{"compound": "Ca2MgTe3", "space_group": "Cmc2_1", "system": "(310) slab", "method": "r²SCAN+rVV10", "ionization potential [eV]": 5.4}
{"compound": "Fe2LaO5", "space_group": "Pbam", "method": "r²SCAN+U", "formation energy per atom [eV atom⁻¹]": -2.3}